{"compound": "monoclinic BaHf2O6Sr", "space_group": "Pm", "method": "DFT (LDA)", "remark": "doubtful: it includes the strain energy of another functional's geometry", "E_form [eV atom⁻¹]": -3.42}
{"compound": "orthorhombic Co2NiSi5V", "space_group": "Imm2", "method": "DFT-r2SCAN", "E_form [eV atom⁻¹]": -0.42}
{"compound": "tetragonal IrO4Ru", "space_group": "I41md", "method": "DFT-HSE06", "remark": "doubtful: it includes the strain energy of another functional's geometry", "E_form [eV atom⁻¹]": -0.88}
{"compound": "rhombohedral C4NbTa2V", "space_group": "R3m", "method": "DFT-r2SCAN", "E_form [eV atom⁻¹]": -0.66}
{"compound": "tetragonal FeTi4", "space_group": "I4/m", "method": "OFR2", "remark": "doubtful: it includes the strain energy of another functional's geometry", "E_form [eV atom⁻¹]": -0.14}
{"compound": "orthorhombic Au5Rh3Ti", "space_group": "Imm2", "method": "DFT-r2SCAN", "E_form [eV atom⁻¹]": -0.17}
{"compound": "tetragonal LaNPRh", "space_group": "P4/nmm", "method": "PET-MAD-S 1.6 (machine-learned potential)", "E_form [eV atom⁻¹]": -1.38}
{"compound": "hexagonal CuHf3Pd2Zn3", "space_group": "P-62m", "method": "DFT-PBEsol", "E_form [eV atom⁻¹]": -0.47}
{"compound": "tetragonal SeTe4Zn5", "space_group": "I-4m2", "method": "DFT (LDA)", "remark": "doubtful: it includes the strain energy of another functional's geometry", "E_form [eV atom⁻¹]": -0.29}
{"compound": "orthorhombic AlGaIn4P3Sb3", "space_group": "Pmm2", "method": "DFT-r2SCAN", "E_form [eV atom⁻¹]": -0.31}
{"compound": "monoclinic PdSe6WZr", "space_group": "Cm", "method": "PET-OMat-S (machine-learned potential)", "remark": "doubtful: it includes the strain energy of another functional's geometry", "E_form [eV atom⁻¹]": -0.62}
{"compound": "cubic Ca3PtSr", "space_group": "Pm-3m", "method": "DFT-HSE06", "E_form [eV atom⁻¹]": -0.46}